Simulation summary

Compound & Case & Method & Remark & Result \\
\hline
the gas-phase protolysis MoCl4 + (CH3)2NNH2 → Mo(CH3N(CH3)NH)Cl3 + HCl & - & transition-state theory with Eckart tunneling on r2SCAN-D4//ωB97X-D3(BJ) & the same calculation in ωB97M-V missed its lab check on rates; overstated, as the saddle lies below the reactants & log10 rate constant (cm3 molecule-1 s-1, 100 °C, high-P limit) -11.8; log10 rate constant (cm3 molecule-1 s-1, 200 °C, high-P limit) -12.5; log10 rate constant (cm3 molecule-1 s-1, 300 °C, high-P limit) -12.9; log10 rate constant (cm3 molecule-1 s-1, 400 °C, high-P limit) -13.1 \\
oxygen interstitial (O_i) in amorphous In-Ga oxide with In:Ga = 1:5 & charge 0, as a peroxide ion, with O bonded to Ga at 1.91 Å, Ga at 2.07 Å, and O bonded to Ga at 1.98 Å, Ga at 2.29 Å & r2SCAN & a learned potential made the glass & O–O bond length 1.472 Å; maximum harmonic wavenumber ν̃_max of the defect atoms, host held fixed 872 cm⁻¹; mean QTAIM charge of those O atoms -0.71 e \\
4H-SiC(0001) with a full monolayer of hydrogen atop the surface silicon atoms & F atom (in CHF2; bonded to C; one of 2 alike) of reacted CF2 (turned into CHF2 (with H from the slab, on Si)), coverage 1.02 per nm² & HSE06 ΔSCF on r2SCAN+rVV10 geometries & not checked against measurements; other products may be lower & F 1s core-level shift with respect to C-bound F in gaseous CF$_{2}$ -3.94 eV \\
a-InGaZnO (In:Ga:Zn = 5:1:3) & O atom (bonded to 3 In and 1 Ga at 1.86 to 2.39 Å), defect-free, quenched sample 3 & LAK on r2SCAN geometries & such values missed their lab check; a learned potential made the glass & oxygen-17 quadrupolar coupling C_Q 1.90 MHz \\
H$_{2}$* → 2 H* on O-precovered Ru(10-15) (11.8 O/nm²) & 1.35 nm² cell & harmonic transition-state theory on rev-vdW-DF2 & this method missed its lab check on clean surfaces' barriers; the search may have missed a lower arrangement of the layer; no saddle, and the path may rise further & base-10 logarithm of the forward reaction rate constant in s⁻¹ at 200 °C 11.8; base-10 logarithm of the forward reaction rate constant in s⁻¹ at 300 °C 12.0; base-10 logarithm of the forward reaction rate constant in s⁻¹ at 400 °C 12.1; log₁₀(k_−1/s⁻¹), reverse step, per site with θ = 1 for each reacting adsorbate, T = 300 °C 13.1; log10 γ (reaction probability per gas-phase collision with the surface, no blocking by the layer, 300 °C) -0.5 \\
clean MgO(100) & N atom (bonded to 2 C and Ti) of intact adsorbed Ti(NMe2)4, coverage 0.71 per nm² & HSE06 ΔSCF on r2SCAN+rVV10 geometries & its lab check passed, but had no case like this & N 1s core ionization energy (relative to the vacuum level of the surface with no adsorbate, calibrated using one experimental peak) 402.11 eV \\
low-cristobalite SiO$_{2}$(101) carrying 4.9 single silanol (≡Si–OH) sites per nm² & etch step (*O)3SiBr + H2O(g) → (*O)3Si(OH) + HBr(g) (H2O replacing Br), 1.63 nm² cell & r2SCAN+rVV10 & - & product Si-O bond length (new bond) 1.63 Å \\
silicon nitride Si-N scission by OH⁻ with N(CH$_{3}$)$_{4}$⁺ (aqueous, cluster model Si(NH$_{2}$)$_{3}$-NHSiH$_{3}$) & 3 further explicit waters, etchant at 1 mol/L, its parts already together, associative path & ωB97M-V/C-PCM//B3LYP-D4 & this method missed its lab check & relative Gibbs energy of the pre-reactive complex (25 °C, separated reactants as zero) 29.7 kJ mol⁻¹; ΔG‡(TS1) vs. separated reactants (Si–O formation, 25 °C) 74.9 kJ mol⁻¹; free energy of intermediate 1 (adduct) at 25 °C with respect to the separated reactants 39.0 kJ mol⁻¹; G$_{rel}$ of the 2nd TS (H transfer, 25 °C, reference: reactants at infinite separation) 35.5 kJ mol⁻¹; free energy of intermediate 2 (an adduct) with respect to the isolated reactants at 25 °C 26.9 kJ mol⁻¹; G(INT3, adduct) − G(separated reactants) at 25 °C 81.2 kJ mol⁻¹ \\
reaction Ti(N(CH3)2)2(CH3)Cl* + H* → Ti(N(CH3)2)2Cl* + CH4* on Al-terminated γ-TiAl(110) & - & optB88-vdW//rev-vdW-DF2 & the same calculation in rev-vdW-DF2 missed its lab check & activation barrier with respect to the separately adsorbed reactants 1.29 eV \\
As-doped oxide etching by HF(aq) (cluster SiF$_{3}$-OAs(OH)$_{2}$, Si-O bond broken) & 3 further explicit waters, etchant at 1 mol/L, associative path & r2SCAN-D4/SMD//B3LYP-D4 & this method missed its lab check & relative Gibbs energy of the pre-reactive complex (25 °C, separated reactants as zero) 14.8 kJ mol⁻¹; ΔG‡(TS1) vs. separated reactants (Si–F formation + H transfer, 25 °C) 33.6 kJ mol⁻¹; free energy of intermediate 1 (adduct) at 25 °C with respect to the separated reactants -13.2 kJ mol⁻¹; relative free energy of TS2 at 25 °C (Si-O bond formation, separated reactants taken as zero) 16.7 kJ mol⁻¹; free energy of intermediate 2 (an adduct) with respect to the isolated reactants at 25 °C 2.0 kJ mol⁻¹; G(INT3, adduct) − G(separated reactants) at 25 °C -8.4 kJ mol⁻¹ \\
N_O defect in a-In-Zn-O (In/Zn = 1/2) & at an O site originally bonded to Zn at 1.86 Å, Zn at 1.90 Å, Zn at 1.90 Å & DD-PBE0 & a learned potential made the glass; not checked against measurements, and a related check on crystals missed; one site in one model & (1+/1-) defect level below the bottom of the conduction band 0.71 eV; (1+/1-) defect level above the top of the valence band 2.20 eV \\
aqueous cleavage of the Ga-O bond of Ga(OH)2(H2O)-OSn(OH)3 (a cluster model of an oxide of In, Ga, Zn or Sn, such as IGZO or ITO) by F⁻ & 3 further explicit waters, etchant at 1 mol/L, a path on which the metal first binds the new group & LC-ωPBE-D3(BJ)/SMD//B3LYP-D4 & this method missed its lab check; the change with temperature is unreliable; the metal has fewer neighbors than in many solids, so may react far more easily than its film; the metal may hold too few waters; ωB97M-V's barriers on metals are below measured ones; forms with a further bridge, which can be much lower, were left out & log10 of the per-bond transition state theory rate in s⁻¹ at 80 °C in 1 M etchant 9.8 \\
the gas-phase reaction HfCl3(NEtMe) → HfHCl3 + MeN=CHMe & - & r2SCAN-D4//PBE0-D3(BJ) & not checked against measurements & ΔH$_{rxn}$ at 298 K 215.4 kJ mol⁻¹ \\
interfacial Bi in the Cu(111)/Al$_{2}$O$_{3}$(0001) coincidence interface (alpha polymorph of Al$_{2}$O$_{3}$, Al-terminated) & substituting on the most compressed Cu site, one solute atom per 0.72 nm², matched at 13:4 surface cells, rotated by 13.9°, Al2O3 strained by -4.2% and -4.2% & r2SCAN & not checked against measurements; an idealized interface, with no sites tried inside the Al2O3; the cell's two interfaces act on each other across the thin layer & segregation energy from substitutional solution in bulk copper (negative when the solute is bound) 0.34 eV \\
breakup of the free negative ion CrO$_{2}$Cl(NH$_{2}$)⁻ into CrO$_{2}$(NH$_{2}$)⁻ and Cl fragments & - & ωB97M-V//ωB97X-D3(BJ) & not checked against measurements; unsure, as CCSD(T) disagrees; the double hybrid and the other functionals disagree & dissociation energy at 0 K 3.68 eV \\
butanal adsorbed on Si0.5Ge0.5(100)-(2×1), with one H on each dimer atom & coverage 0.82 per nm², intact & r2SCAN+rVV10 & one random arrangement of the alloy; at best metastable, as a reacted form is lower in r2SCAN+rVV10 & adsorption-induced deformation energy of the surface 0.06 eV; deformation energy of the adsorbate 0.01 eV; interaction energy between the deformed adsorbate and the deformed surface -0.43 eV; non-local dispersion part of the adsorption energy -0.31 eV \\